Formula, Symmetry, System, Functional, Result
HfZrO4, Pc, "Ta on Hf's site, an ordered alloy", DFT-r2SCAN, ε(+/0) − Ev 3.94 eV; ε(0/−) − Ev 4.22 eV
(100)-oriented MgOHF surface, "Pnma, no. 62", terminated by F over Mg, DFT-r2SCAN, mean in-plane tensile surface stress 0.5 N/m